- SrAu2Al in P63/mmc: r2SCAN+rVV10 volume per atom 23.2 Å^3/atom
- Ca3Rh4Ge4 in I-43m: r2SCAN ω_p,min over all directions 2.60 eV, largest plasma energy ħω_p along any direction 2.60 eV, square root of the Fermi-surface average of v_F² 3.52 10⁵ m/s, resistivity × mean free path (ρλ) 27.7 10⁻¹⁶ Ω m², (ρλ)_min (best transport axis) 27.7 10⁻¹⁶ Ω m², resistivity–mean free path product along the least favorable axis 27.7 10⁻¹⁶ Ω m²